First-principles data

AlN(0001) surface with spectator H adatoms away from the reaction site, reaction OH* + H* → O* + H2(g) (elimination from an adsorbed fragment; the group's H leaves with the other site's H, and its O atom bonds to that site) at two neighbouring top atoms (Al-OH and Al-H), H coverage of 3/4 monolayer, surface supercell of 1.00 nm²
functional: ωB97M-V//r²SCAN+rVV10
remark: not checked against measurements; the surface rearranged as it relaxed
energy barrier measured from the start of the path: 0.93 eV
reverse activation energy from the adsorbed products: 0.51 eV